Crystal & Symmetry & Functional & Formation energy [eV per atom] \\
\hline
W$_{4}$C$_{3}$ & R-3m, no. 166 & r²SCAN & 0.17 \\